Calculated properties

Q: What does r2SCAN+rVV10 give for PtTaTe4 (P2/m, no. 10) (remark: doubtful: it includes the strain energy of another functional's geometry)?
A: The enthalpy of formation is -0.3 eV per atom.

Q: What does r2SCAN+SOC give for CPb2Sc4 (I4/mmm, no. 139)?
A: The enthalpy of formation is -0.8 eV per atom.

Q: What does WC give for GaInN4Sc2 (Imm2, no. 44) (remark: doubtful: it includes the strain energy of another functional's geometry)?
A: The enthalpy of formation is -1.2 eV per atom.

Task: estimate the PBEsol result for AgBiCsRb (P21/m, no. 11).
Answer: enthalpy of formation -0.3 eV per atom